trigonal MgZn$_2$S$_2$Se (No. 156)
functional: PBEsol
ε$_s$: 8.7

trigonal Sn$_2$ZrS$_3$Te$_3$ (No. 156)
functional: r²SCAN+rVV10
D(E) averaged from about 0.2 eV below to about 0.2 eV above E$_F$: 0.206 states/eV per atom
polycrystalline shear modulus in the Voigt-Reuss-Hill approximation: 16.13 GPa
isotropic Young's modulus in the Voigt–Reuss–Hill (VRH) scheme: 41.22 GPa
elastic stiffness coefficient c$_{11}$: 91.49 GPa
elastic stiffness coefficient c$_{12}$: 33.49 GPa
elastic stiffness coefficient c$_{13}$: 11.99 GPa

hexagonal TiIrAl (No. 189)
functional: PBEsol
D(E) averaged from about 0.2 eV below to about 0.2 eV above E$_F$: 0.425 states/eV per atom
polycrystalline shear modulus in the Voigt-Reuss-Hill approximation: 86.40 GPa
isotropic Young's modulus in the Voigt–Reuss–Hill (VRH) scheme: 225.8 GPa
elastic stiffness coefficient c$_{11}$: 334.2 GPa
elastic stiffness coefficient c$_{12}$: 176.0 GPa
elastic stiffness coefficient c$_{13}$: 116.9 GPa

tetragonal Pb$_3$HgSe$_4$ (No. 123)
functional: r²SCAN+SOC
formation energy per atom: -0.43 eV/atom